{"compound": "antifluorite dilithium selenide", "system": "at 300 K", "method": "r2SCAN meta-GGA", "lattice component of thermal conductivity (κ_l) [W m⁻¹ K⁻¹]": 11, "lattice thermal conductivity κ_pure of isotopically pure material [W m⁻¹ K⁻¹]": 12, "lattice thermal conductivity including grain-boundary scattering (100 nm grains) [W m⁻¹ K⁻¹]": 7.1, "lattice thermal diffusivity α_L [mm²/s]": 5.5, "volumetric heat capacity at constant volume [MJ/(m³ K)]": 2.02, "heat-capacity-weighted phonon–phonon linewidth in per cent of frequency": 1.9}
{"compound": "natisite-type GeLi2O5Ti", "method": "HSE06 hybrid DFT", "high-frequency dielectric constant": 3.31, "RI": 1.82, "optical birefringence": 0.056, "R (below E_g)": 0.085, "electronic polarizability α_e [Å³ per formula unit]": 10.0}
{"compound": "Ni5Si", "space_group": "#65", "method": "r2SCAN meta-GGA", "wavenumber shift per unit pressure of the highest-lying mode [cm-1/GPa]": 2.9, "Grüneisen parameter γ_i of the highest-wavenumber mode": 1.98, "minimum mode Grüneisen parameter γ_min (ω ≥ 50 cm-1)": 1.81, "modulus of volume elasticity [GPa]": 227}
{"compound": "chromium diphosphide (CrP2)", "space_group": "#12", "method": "HSE06 with spin–orbit coupling", "intrinsic carrier concentration n_i at T = 300 K [per cm³]": 8.8e+20, "intrinsic carrier concentration n_i at T = 600 K [per cm³]": 9.1e+20, "intrinsic carrier concentration n_i at T = 900 K [per cm³]": 9.7e+20}